First-principles data

| Formula | Space group | Case | Method | Remark | Density of states within about 0.4 eV of the Fermi level [states/eV per atom] |
|---|---|---|---|---|---|
| GeSiCSn | Pm, no. 6 | - | vdW-DF-cx | - | 0.098 |
| Mg2Ag | I4/mmm | Sn substituting for Mg, 1 in 18 | DFT-PBE | doubtful | 0.281 |